Computed values

Q: What does HISS give for the V(Si)–P(Ge) pair in zinc-blende GeSi (an ordered alloy, net spin 0 μB at charge +1 and 1 μB at charge 0) (remark: such values missed their lab check)?
A: The vertical emission energy if radiative (electron capture at charge +1) is 0.97 eV, the vertical photoionization energy (electron release from charge 0) is 1.27 eV, the vertical emission energy if radiative (hole capture at charge 0) is 0.08 eV and the vertical photoionization energy (hole release from charge +1) is 0.38 eV.